First-principles data

1. clean α-Al2O3(0001) surface, surface Al atom (bonded to 3 O and H; 0.4 Å above the adsorbate-free surface's top heavy atom) beside intact adsorbed SiH3Cl, surface coverage 0.73 nm⁻²: r²SCAN+rVV10 (remark: partly dissociated, with a bond stretched by over 18%; at best metastable, as a reacted form is lower; a bond of the surface opens) length of the shortest aluminum–oxygen bond 1.68 Å, maximum bond distance r_max(Al–O) 1.84 Å, Al-H bond distance 1.70 Å